MgCd2Te3 in P3m1, substitutional Bi on the Te site (BiTe) (site 3 of 6), sublattice concentration 1/18
functional: r²SCAN+D3(BJ)-ATM
remark: doubtful: the moment doesn't fit the electron count, so bands are partly filled on this k-mesh
net spin magnetisation per cell: 0.555 μ_B
largest atomic spin magnetic moment: 0.142 μ_B

Au5AgGa in P4/mmm
functional: PBEsol
DOS within ~0.4 eV of EF: 0.306 states/eV per atom

(110) K2MnH6 surface in Fm-3m, thickness t = 11.4 Å
functional: PBEsol+DMFT
largest long-lived d-shell local moment in the paramagnetic state: 3.272 μ_B
instantaneous d-shell moment (maximum over sites): 3.431 μ_B

TaFeGe in P63mc, (11-20) surface, 8.1 Å film
functional: HSEsol
calculated electronic band gap: 0.0 eV

Y2CuAs2, (11-20)-oriented slab, ~8 Å thick, indexed on the ordered crystal's axes
functional: HSE06
remark: doubtful: this k-mesh is coarse for a metal
work function Φ: 3.5 eV

TiNiSi in F-43m
functional: GW (G₀W₀@PBEsol)
calculated electronic band gap: 1.1 eV

ordered Pt5In2.5Ga0.5 in P2/m
functional: PET-OMat-S (machine-learned potential)
volume per atom: 17 A^3/atom

(11-20) TiNbC surface in R3m, thickness t = 7.7 Å
functional: HSE06
remark: doubtful: it includes the strain energy of another functional's geometry
γ_surf: 3.2 J/m²

ScBi3Se4TeS in Cm
functional: B3LYP
calculated electronic band gap: 1.7 eV

(010) Sc6Se2S3 surface in C2/m, thickness t = 16.4 Å
functional: r²SCAN+D3(BJ)
remark: doubtful: it includes the strain energy of another functional's geometry
γ_surf: 1.3 J/m²

TiAg2F8 in P-3m1
functional: rSCAN
calculated electronic band gap: 0.0 eV

(010) PdZn5 surface in Amm2, thickness t = 8.4 Å
functional: r2SCAN
work function Φ: 4.4 eV

TbNi2Si2 in I4/mmm, substitutional Ga on the Si site (GaSi), sublattice concentration 1/10
functional: PBEsol
DOS within ~0.4 eV of EF: 1.778 states/eV per atom
spin polarisation near the Fermi level: -64.30 %
net spin magnetisation per cell: 30.5 μ_B
largest atomic spin magnetic moment: 5.970 μ_B

Cu2ZnGeTe4 in I-42m, Rh substituting for Ge, 1 in 5
functional: r2SCAN
remark: doubtful
substitution energy E_sub: 0.6 eV

(110) CrMnCoSi surface in F-43m, thickness t = 4.0 Å
functional: MACE-MPA-0 (machine-learned potential)
γ_surf: 1.9 J/m²

NiSbAs in Pmn2_1, neutral Sb on the Ni site (SbNi), calculated in a cell of 24 atoms
functional: PBEsol+DMFT
largest long-lived d-shell local moment in the paramagnetic state: 0.062 μ_B
instantaneous d-shell moment (maximum over sites): 0.995 μ_B

Mn2AlSi, (100)-oriented slab, roughly 8 angstroms thick, using the ordered phase's crystallographic axes, outermost aluminum atoms replaced by gallium
functional: PBEsol
DOS within ~0.2 eV of EF: 0.691 states/eV per atom
spin polarisation near the Fermi level: -3.23 %
largest atomic spin magnetic moment: 2.855 μ_B

Ta4NbMo2C7 in Cm, substitutional Mn on the Mo site (MnMo) (site 1 of 2), sublattice concentration 1/6
functional: PBEsol
substitution energy E_sub: 0.7 eV

(101) Ti5Te4 surface in I4/m, thickness t = 3.4 Å
functional: r2SCAN
E_vac − E_CBM: 4.3 eV

Rb2FeI4 in P21, Br substituting for I (site 1 of 4), 1 in 16
functional: PBEsol
net spin magnetisation per cell: 16 μ_B
largest atomic spin magnetic moment: 3.295 μ_B

La4InCl5 in P-1, substitutional Se on the Cl site (SeCl) (site 2 of 3), sublattice concentration 1/20
functional: r2SCAN
cell parameter a: 4.162 Å
b: 8.942 Å
c-axis lattice parameter: 9.497 Å
doped-site bond distance d_avg, averaged over the 4 nearest neighbours: 3.005 Å
change in average atomic volume: 1.755 %

tungsten sulfide selenide in P-6m2, neutral vacant W site (VW) (next to 6 Se), calculated in a cell of 24 atoms
functional: HSE06
remark: doubtful: a hybrid seldom loses a moment, so this one has probably kept a false state from its start
calculated E_gap (HOMO-LUMO): 0.041 eV
net spin magnetisation per cell: 0.000 μ_B
largest atomic spin magnetic moment: 0.000 μ_B

(110) Co3Ni2Al5 surface in P4/mmm, thickness t = 8.0 Å
functional: PBEsol
DOS within ~0.2 eV of EF: 0.660 states/eV per atom

SrPb2O2Cl2 in C2/m, nanosheet, 2L
functional: rVV10
me*: 0.55 m_0

silver metaborate in C2/m, substitutional Si on the B site (SiB), sublattice concentration 1/8
functional: HSE06
calculated widest gap in the density of states around EF: 2.583 eV

ordered PuSe0.5S0.5 in P4/mmm
functional: r2SCAN
volume per atom: 25 A^3/atom

Hf6ZrN7 in C2/m, neutral H interstitial, 42-atom cell, from the pure elements
functional: TM
remark: doubtful: it includes the strain energy of another functional's geometry
defect formation energy: 1.2 eV

Ca2Ni4InSb3 in C222, substitutional La on the Ca site (LaCa), sublattice concentration 1/6
functional: AM05
remark: doubtful: it includes the strain energy of another functional's geometry
substitution energy E_sub: -0.8 eV

Zr5Pb3O in P63/mcm, Cl substituting for O, 1 in 4
functional: PBEsol
cell parameter a: 8.486 Å
c-axis lattice parameter: 5.869 Å
doped-site bond distance d_avg, averaged over the 6 nearest neighbours: 2.634 Å
change in average atomic volume: 1.733 %

ZrTaSn2Se8 in P2/m, nanosheet, 2L
functional: r2SCAN
calculated electronic band gap: 0.0 eV

Li3Hg2In3Se6S2 in P1
functional: HSE06
volume per atom: 26 A^3/atom

(010) titanium(II) telluride surface in Pnma, thickness t = 11.0 Å
functional: r²SCAN+rVV10
work function Φ: 4.1 eV